Task: estimate the r²SCAN result for La2PtSe (space group R-3m).
Answer: density ρ 7.995 g/cm³, average nearest-neighbor distance ⟨dNN⟩ 3.020 Å, lattice parameter along the a axis 4.215 Å, unit-cell parameter c 22.35 Å and ⟨d⟩ from the Pt site to its 6 NNs 2.974 Å

Q: What does r²SCAN give for YMoB4 (space group P6/mmm)?
A: The density ρ is 6.266 g/cm³, the average nearest-neighbor distance ⟨dNN⟩ is 2.051 Å, the lattice parameter along the a axis is 3.126 Å, the unit-cell parameter c is 7.143 Å and the ⟨d⟩ from the Mo site to its 12 NNs is 2.417 Å.

Q: What does r²SCAN give for BaSrAs2 (space group P-6m2)?
A: The density ρ is 4.585 g/cm³, the average nearest-neighbor distance ⟨dNN⟩ is 2.935 Å, the lattice parameter along the a axis is 4.962 Å, the unit-cell parameter c is 6.365 Å and the ⟨d⟩ from the Sr site to its 6 NNs is 3.143 Å.

Q: What does r²SCAN give for CoNi5 (space group Cmmm)?
A: The density ρ is 9.240 g/cm³, the average nearest-neighbor distance ⟨dNN⟩ is 2.451 Å, the lattice parameter along the a axis is 3.489 Å, the lattice constant b is 10.45 Å, the unit-cell parameter c is 3.475 Å and the ⟨d⟩ from the Ni site to its 12 NNs is 2.463 Å.

Task: estimate the rVV10 result for germanium(II) telluride (space group Pmn21).
Answer: density ρ 5.681 g/cm³, average nearest-neighbor distance ⟨dNN⟩ 2.828 Å, lattice parameter along the a axis 4.299 Å, lattice constant b 4.369 Å, unit-cell parameter c 6.232 Å and ⟨d⟩ from the Te site to its 3 NNs 2.900 Å
In the lab, GeTe (R3m) shows a density of 6.14 g/cm³.

Q: What does r²SCAN give for Ta2WN3 (space group Cm)?
A: The density ρ is 15.40 g/cm³, the average nearest-neighbor distance ⟨dNN⟩ is 2.203 Å, the lattice parameter along the a axis is 7.645 Å, the lattice constant b is 2.916 Å, the unit-cell parameter c is 5.802 Å and the β angle of the conventional unit cell is 101.6 °.

Q: What does r²SCAN give for CaLu2Au3 (space group P4/mmm)?
A: The density ρ is 12.21 g/cm³, the average nearest-neighbor distance ⟨dNN⟩ is 3.013 Å, the lattice parameter along the a axis is 3.542 Å, the unit-cell parameter c is 10.63 Å and the ⟨d⟩ from the Lu site to its 8 NNs is 3.002 Å.

Q: What does HSE give for Zn3CdSb8 (space group P1)?
A: The density ρ is 5.447 g/cm³, the average nearest-neighbor distance ⟨dNN⟩ is 2.682 Å, the lattice parameter along the a axis is 6.021 Å, the lattice constant b is 6.022 Å, the unit-cell parameter c is 10.79 Å and the mean separation ⟨d⟩ between zinc and its 4 closest neighbors is 2.684 Å.

Task: estimate the r²SCAN result for Ta3Pt (space group Pm-3n).
Answer: density ρ 17.74 g/cm³, average nearest-neighbor distance ⟨dNN⟩ 2.661 Å, lattice parameter along the a axis 5.169 Å and ⟨d⟩ from the Ta site to its 14 NNs 3.004 Å

Q: What does r²SCAN give for Cu2ZnGeSe3Te (space group Cm)?
A: The density ρ is 5.665 g/cm³, the average nearest-neighbor distance ⟨dNN⟩ is 2.429 Å, the lattice parameter along the a axis is 8.085 Å, the lattice constant b is 8.019 Å, the unit-cell parameter c is 6.960 Å and the β angle of the conventional unit cell is 125.1 °.

Q: What does r²SCAN give for Zr2RuRh (space group Fm-3m)?
A: The density ρ is 9.177 g/cm³, the average nearest-neighbor distance ⟨dNN⟩ is 2.832 Å, the lattice parameter along the a axis is 6.540 Å and the ⟨d⟩ from the Zr site to its 8 NNs is 2.832 Å.

Task: estimate the r²SCAN result for AgCs2GaF6 (space group P-3m1).
Answer: density ρ 4.538 g/cm³, average nearest-neighbor distance ⟨dNN⟩ 2.202 Å, lattice parameter along the a axis 6.256 Å, unit-cell parameter c 6.017 Å and ⟨d⟩ from the Cs site to its 9 NNs 3.137 Å